Task: estimate the transition-state theory on rev-vdW-DF2//r2SCAN+rVV10 result for the reaction [C2H5O]* + Mo(cht)(CO)3 → [C2H5O]Mo(cht)(CO)2* + CO (Mo(cht)(CO)3 = tricarbonyl(cycloheptatriene)molybdenum) at a full inhibitor layer of ethanol (bound by EtOH + OH* → C2H5O* + H2O; 5.4 per nm²) on amorphous Al2O3 with 7.2 OH per nm² (1.11 nm² cell, gas at 10 Pa) (remark: not checked against measurements; a spectator ligand has slipped on or left its metal; an unconfirmed saddle; one patch of a glass that a learned potential made; the slab has a lower form; with estimated vibrations).
Answer: Arrhenius activation energy of the reaction from the adsorbed state at 250 °C 2.61 eV, log10(k/s⁻¹) from the adsorbed state at 250 °C -13.3, log10(k_rev/s⁻¹) at 250 °C 7.4 and log10 of the reactive sticking coefficient at 250 °C -27.0

Q: What does transition-state theory on optB88-vdW//r2SCAN+rVV10 give for the reaction O-H* + Ru(tmm)(CO)3 → O-Ru(CO)3(tmm·H)* (Ru(tmm)(CO)3 = tricarbonyl(trimethylenemethane)ruthenium) on β-phase Si₃N₄(0001) covered by 6.0 OH and 6.0 NH per nm² (1.50 nm² cell, gas at 10 Pa) (remark: r2SCAN+rVV10 missed its lab check on sticking probabilities; a lower path may exist; the slab has a lower form)?
A: The Arrhenius activation energy of the reaction from the adsorbed state at 250 °C is 1.27 eV, the log10(k/s⁻¹) from the adsorbed state at 250 °C is 0.3, the log10(k_rev/s⁻¹) at 250 °C is 1.2 and the log10 of the one-way (forward) rate per site in s⁻¹ at 250 °C, with no reverse reaction is -7.1.

Q: What does transition-state theory on r2SCAN+rVV10 give for the reaction C5H7O2* + H2 → Hacac + H* at a full inhibitor layer of acetylacetone (enol) (bound by Hacac → C5H7O2* + ½ H2; 3.3 per nm²) on bare Mo(110) surface (1.54 nm² cell, gas at 10 Pa) (remark: this method missed its lab check on layers' densities and losses)?
A: The Arrhenius activation energy of the reaction from the adsorbed state at 250 °C is 0.64 eV, the log₁₀ of the Arrhenius prefactor for the surface reaction starting from the adsorbed state, in s⁻¹, at 250 °C is 9.2, the log10(k/s⁻¹) from the adsorbed state at 250 °C is 3.1, the log10(k_rev/s⁻¹) at 250 °C is 10.7, the kB T² d ln k_des/dT for the gaseous product at 250 °C is 0.96 eV and the log10 A (s⁻¹) for desorption of the gaseous product at 250 °C is 20.3.

Task: estimate the transition-state theory on r2SCAN+rVV10 result for the reaction Hf(NMe2)4 → C8H23HfN4* + H* (by C-H scission; Hf(NMe2)4 = tetrakis(dimethylamido)hafnium) at a full inhibitor layer of CF3COOH (bound by CF3COOH → C2O2F3* + ½ H2; 6.1 per nm²), less one molecule per cell, on bare Cu(111) surface (1.48 nm² cell, gas at 10 Pa) (remark: not checked against measurements; with estimated vibrations).
Answer: Arrhenius activation energy of the reaction from the adsorbed state at 250 °C 0.54 eV, log₁₀ of the Arrhenius prefactor for the surface reaction starting from the adsorbed state, in s⁻¹, at 250 °C 13.1, log10(k/s⁻¹) from the adsorbed state at 250 °C 7.9, log10(k_rev/s⁻¹) at 250 °C 4.1 and log10 of the reactive sticking coefficient at 250 °C -4.0

Q: What does transition-state theory on ωB97M-V//r2SCAN+rVV10 give for the reaction Si-H* + Si3H8 → Si-SiH3* + SiH3(SiH3) on Si(100)-(2×1), with one H on each dimer atom (1.18 nm² cell, gas at 10 Pa) (remark: r2SCAN+rVV10 missed its lab check on sticking probabilities)?
A: The Arrhenius activation energy of the reaction from the adsorbed state at 250 °C is 2.61 eV, the log10(k/s⁻¹) from the adsorbed state at 250 °C is -12.5, the log10(k_rev/s⁻¹) at 250 °C is -12.9 and the log10 of the reactive sticking coefficient at 250 °C is -24.5.

Task: estimate the transition-state theory on rev-vdW-DF2//r2SCAN+rVV10 result for the reaction O-H* + Ru(PhEt)(Et-chd) → O-Ru(PhEt)(Et-chd·H)* (Ru(PhEt)(Et-chd) = (1-ethyl-1,4-cyclohexadiene)(ethylbenzene)ruthenium) at a full inhibitor layer of bis(dimethylamino)dimethylsilane (bound by SiMe2(NMe2)2 + H* → SiC4H12N* + C2H7N; 0.7 per nm²) on methylated amorphous SiO₂ with 2.8 × 10¹⁴ Si-CH₃/cm² and 1.4 × 10¹⁴ OH/cm² (SiOCH model) (1.45 nm² cell, gas at 10 Pa) (remark: not checked against measurements; one patch of a glass that a learned potential made; the slab may have a lower form; with estimated vibrations).
Answer: Arrhenius activation energy of the reaction from the adsorbed state at 250 °C 1.85 eV, log10(k/s⁻¹) from the adsorbed state at 250 °C -5.2, log10(k_rev/s⁻¹) at 250 °C 2.8 and log10 of the one-way (forward) rate per site in s⁻¹ at 250 °C, with no reverse reaction -15.0

Task: estimate the transition-state theory on optB88-vdW//r2SCAN+rVV10 result for the reaction BuSH → SBu* + H* (by S-H scission; BuSH = butanethiol) on CoSi₂(111) terminating in a Si-Co-Si sandwich layer, without adsorbates (1.10 nm² cell, gas at 10 Pa) (remark: r2SCAN+rVV10 missed its lab check on sticking probabilities).
Answer: Arrhenius activation energy of the reaction from the adsorbed state at 250 °C 0.37 eV, log10(k/s⁻¹) from the adsorbed state at 250 °C 9.8, log10(k_rev/s⁻¹) at 250 °C 1.1 and log10 of the reactive sticking coefficient at 250 °C 0.0

Task: estimate the transition-state theory on r2SCAN+rVV10 result for the reaction SiMe3(NMe2) → C5H14NSi* + H* (by C-H scission, on the surface's metal atoms; SiMe3(NMe2) = (dimethylamino)trimethylsilane) on W(110) + (2×1)-O(3-fold hollow) at θ = 1/2 (1.13 nm² cell, gas at 10 Pa) (remark: this method missed its lab check on sticking probabilities; a lower path may exist).
Answer: Arrhenius activation energy of the reaction from the adsorbed state at 250 °C 0.28 eV, log₁₀ of the Arrhenius prefactor for the surface reaction starting from the adsorbed state, in s⁻¹, at 250 °C 13.6, log10(k/s⁻¹) from the adsorbed state at 250 °C 10.9, log10(k_rev/s⁻¹) at 250 °C 11.6 and log10 of the reactive sticking coefficient at 250 °C -0.2

Q: What does transition-state theory on optB88-vdW//r2SCAN+rVV10 give for the reaction [C2H2O2]H* + RuO4 → [C2H2O2]ORuO2(OH)* at a full inhibitor layer of acetic acid (bound by AcOH → C2H3O2* + ½ H2; 7.6 per nm²) on bare Ru(0001) surface (1.57 nm² cell, gas at 10 Pa) (remark: not checked against measurements; each molecule is taken to wait as the bound ion; from a constrained structure, not a true saddle; the adsorbed precursor is ionized, so this holds only at about one per cell; with estimated vibrations)?
A: The Arrhenius activation energy of the reaction from the adsorbed state at 250 °C is 1.35 eV, the log10(k/s⁻¹) from the adsorbed state at 250 °C is -1.7 and the log10 of the one-way (forward) rate per site in s⁻¹ at 250 °C, with no reverse reaction is -2.6.

Task: estimate the transition-state theory on r2SCAN+rVV10 result for the reaction MoCl5 → MoCl4* + Cl* at a full inhibitor layer of aniline (bound by aniline → aniline*; 1.8 per nm²), less one molecule per cell, on bare Pt(111) surface (1.67 nm² cell, gas at 10 Pa) (remark: not checked against measurements; with estimated vibrations).
Answer: Arrhenius activation energy of the reaction from the adsorbed state at 400 °C 0.29 eV, log₁₀ of the Arrhenius prefactor for the surface reaction starting from the adsorbed state, in s⁻¹, at 400 °C 13.2, log10(k/s⁻¹) from the adsorbed state at 400 °C 11.0, log10(k_rev/s⁻¹) at 400 °C 11.3 and log10 of the one-way (forward) rate per site in s⁻¹ at 400 °C, with no reverse reaction 4.1

Q: What does transition-state theory on rev-vdW-DF2//r2SCAN+rVV10 give for the reaction O-H* + MoO2Cl2 → O-MoO2Cl* + HCl at a full inhibitor layer of acetylacetone (enol) (bound by Hacac + OH* → C5H7O2* + H2O; 3.3 per nm²) on amorphous HfO₂ with 6.7 OH/nm² (1.19 nm² cell, gas at 10 Pa) (remark: not checked against measurements; from a constrained structure, not a true saddle; one patch of a glass that a learned potential made; with estimated vibrations)?
A: The Arrhenius activation energy of the reaction from the adsorbed state at 400 °C is 0.94 eV, the log10(k/s⁻¹) from the adsorbed state at 400 °C is 4.7, the log10(k_rev/s⁻¹) at 400 °C is 9.1 and the log10 of the reactive sticking coefficient at 400 °C is -8.6.

Q: What does transition-state theory on r2SCAN+rVV10 give for the reaction Ru(tmm)(CO)3 → Ru(tmm)(CO)2* + CO (Ru(tmm)(CO)3 = tricarbonyl(trimethylenemethane)ruthenium) at a full inhibitor layer of acetic acid (bound by AcOH + OH* → C2H3O2* + H2O; 3.4 per nm²) on native oxide of tungsten, modeled as amorphous WO₃ with 4.1 OH per nm² (1.46 nm² cell, gas at 10 Pa) (remark: not checked against measurements; from a constrained structure, not a true saddle; one patch of a glass that a learned potential made; with estimated vibrations)?
A: The Arrhenius activation energy of the reaction from the adsorbed state at 250 °C is 1.57 eV, the log₁₀ of the Arrhenius prefactor for the surface reaction starting from the adsorbed state, in s⁻¹, at 250 °C is 13.0, the log10(k/s⁻¹) from the adsorbed state at 250 °C is -2.1, the log10(k_rev/s⁻¹) at 250 °C is 9.2 and the log10 of the reactive sticking coefficient at 250 °C is -14.3.

Task: estimate the transition-state theory on optB88-vdW//r2SCAN+rVV10 result for the reaction [C4H11O3P]* + Ru(tmm)(CO)3 → [C4H11O3P]Ru(tmm)(CO)2* + CO (Ru(tmm)(CO)3 = tricarbonyl(trimethylenemethane)ruthenium) at a full inhibitor layer of butylphosphonic acid (bound by BuPO3H2 + OH* → PC4H10O3* + H2O; 4.5 per nm²), less one molecule per cell, on hydroxylated m-ZrO₂(-111) surface (4.5 bridging OH/nm²) (1.33 nm² cell, gas at 10 Pa) (remark: not checked against measurements; from a constrained structure, not a true saddle; the reference layer relaxed to a lower form; with estimated vibrations).
Answer: Arrhenius activation energy of the reaction from the adsorbed state at 250 °C 2.29 eV, log10(k/s⁻¹) from the adsorbed state at 250 °C -8.8, log10(k_rev/s⁻¹) at 250 °C 6.8 and log10 of the reactive sticking coefficient at 250 °C -20.0

Task: estimate the transition-state theory on HSE06-D3(BJ)//r2SCAN+rVV10 result for the reaction Ru(tmm)(CO)3 → Ru(tmm)(CO)2* + CO (Ru(tmm)(CO)3 = tricarbonyl(trimethylenemethane)ruthenium) at a full inhibitor layer of pyridine (bound by pyridine + H* → C5H6N*; 1.4 per nm²) on amorphous TiO₂ with 4.1 OH/nm² (1.46 nm² cell, gas at 10 Pa) (remark: not checked against measurements; an unconfirmed saddle; one patch of a glass that a learned potential made; the reference layer relaxed to a lower form; with estimated vibrations).
Answer: Arrhenius activation energy of the reaction from the adsorbed state at 250 °C 1.73 eV, log10(k/s⁻¹) from the adsorbed state at 250 °C -3.9, log10(k_rev/s⁻¹) at 250 °C 6.1 and log10 of the reactive sticking coefficient at 250 °C -14.4

Q: What does transition-state theory on HSE06-D3(BJ)//r2SCAN+rVV10 give for the reaction O-H* + MoOCl4 → O-MoOCl3* + HCl on amorphous Si₂N₂O (1.7 NH₂/nm², 3.4 OH/nm², 3.4 NH/nm²) (1.18 nm² cell, gas at 10 Pa) (remark: r2SCAN+rVV10 missed its lab check on sticking probabilities; its edge-sharing tetrahedra may be unusually reactive; one patch of a glass that a learned potential made; the slab has a lower form)?
A: The Arrhenius activation energy of the reaction from the adsorbed state at 250 °C is 0.40 eV, the log10(k/s⁻¹) from the adsorbed state at 250 °C is 7.8 and the log10 of the reactive sticking coefficient at 250 °C is 0.0.

Q: What does transition-state theory on rev-vdW-DF2//r2SCAN+rVV10 give for the reaction Ru(tmm)(CO)3 → Ru(tmm)(CO)2* + CO (Ru(tmm)(CO)3 = tricarbonyl(trimethylenemethane)ruthenium) at a full inhibitor layer of (dimethylamino)trimethylsilane (bound by SiMe3(NMe2) + H* → SiC3H9* + C2H7N; 3.9 per nm²), less one molecule per cell, on amorphous Ta₂O₅ with 4.7 OH/nm² (1.27 nm² cell, gas at 10 Pa) (remark: not checked against measurements; one patch of a glass that a learned potential made; the slab has a lower form; with estimated vibrations)?
A: The Arrhenius activation energy of the reaction from the adsorbed state at 250 °C is 2.18 eV, the log10(k/s⁻¹) from the adsorbed state at 250 °C is -8.2, the log10(k_rev/s⁻¹) at 250 °C is 10.8 and the log10 of the reactive sticking coefficient at 250 °C is -22.4.

Task: estimate the transition-state theory on r2SCAN+rVV10 result for the reaction Hf(NMe2)4 → C8H23HfN4* + H* (by C-H scission; Hf(NMe2)4 = tetrakis(dimethylamido)hafnium) at a full inhibitor layer of 3-hexyne (bound by hexyne → C6H9* + H*; 2.6 per nm²) on bare C54-TiSi2(001) (1.57 nm² cell, gas at 10 Pa) (remark: not checked against measurements; the slab has a lower form; with estimated vibrations).
Answer: Arrhenius activation energy of the reaction from the adsorbed state at 250 °C 1.73 eV, log₁₀ of the Arrhenius prefactor for the surface reaction starting from the adsorbed state, in s⁻¹, at 250 °C 8.1, log10(k/s⁻¹) from the adsorbed state at 250 °C -8.6 and log10 of the reactive sticking coefficient at 250 °C -22.2

Q: What does transition-state theory on r2SCAN+rVV10 give for the reaction O-H* + MoCl5 → O-MoCl4* + HCl at a full inhibitor layer of 3-hexyne (bound by hexyne + H* → C6H11*; 2.7 per nm²) on amorphous MoO₃, OH coverage 4.1 nm⁻² (native MoOx model) (1.46 nm² cell, gas at 10 Pa) (remark: not checked against measurements; a higher saddle may lie on the way; from a constrained structure, not a true saddle; one patch of a glass that a learned potential made; the products lie above the transition state; with estimated vibrations)?
A: The Arrhenius activation energy of the reaction from the adsorbed state at 400 °C is 0.81 eV, the log₁₀ of the Arrhenius prefactor for the surface reaction starting from the adsorbed state, in s⁻¹, at 400 °C is 14.2, the log10(k/s⁻¹) from the adsorbed state at 400 °C is 8.1 and the log10 of the reactive sticking coefficient at 400 °C is -4.4.

Q: What does transition-state theory on rev-vdW-DF2//r2SCAN+rVV10 give for the reaction [C6H3N3]H* + RuO4 → [C6H3N3]ORuO2(OH)* at a full inhibitor layer of benzotriazole (bound by benzotriazole → C6H4N3* + ½ H2; 5.0 per nm²) on TiN(100) (clean surface) (1.78 nm² cell, gas at 10 Pa) (remark: not checked against measurements; from a constrained structure, not a true saddle; the adsorbed precursor is ionized, so this holds only at about one per cell; the true top may be higher; with estimated vibrations)?
A: The Arrhenius activation energy of the reaction from the adsorbed state at 250 °C is 0.65 eV and the log10(k/s⁻¹) from the adsorbed state at 250 °C is 4.5.